Calculated properties

orthorhombic TiVSi4 (Amm2, #38), uniaxial strain ε = -3% along [001] by PBE → DOS within ~0.2 eV of E_F 0.518 states/eV per atom, total energy per atom referenced to zero strain 6.200 meV/atom, uniaxial stress σ (positive in tension) -4.967 GPa
Ge2SbAuTe5 (P3m1), +1% biaxial strain in the (0001) plane by LDA → DOS within ~0.2 eV of E_F 0.594 states/eV per atom
trigonal WSiC2 (P3m1, #156) by r2SCAN → DOS within ~0.2 eV of E_F 0.367 states/eV per atom
orthorhombic Ru3Co4Ni (Amm2, #38) by rSCAN → DOS within ~0.2 eV of E_F 0.860 states/eV per atom, near-E_F spin polarization 3.68 %, largest atomic spin magnetic moment 1.819 μ_B
body-centered cubic V, pressure: 6 GPa by RPBE → DOS within ~0.2 eV of E_F 1.774 states/eV per atom, mean magnitude of the group velocity on the Fermi surface 3.914 10⁵ m/s
ZnGeN2 (Ima2), at 20 GPa by PBEsol → DOS within ~0.2 eV of E_F 0.092 states/eV per atom
hexagonal TaSiC2 (P63mc, #186) by r2SCAN → DOS within ~0.2 eV of E_F 0.311 states/eV per atom
Ca7La (P-6m2), -1% biaxial strain in the (0001) plane by r2SCAN → DOS within ~0.2 eV of E_F 1.415 states/eV per atom, total energy per atom referenced to zero strain 1.424 meV/atom, average in-plane normal stress (+ tensile, − compressive) -0.481 GPa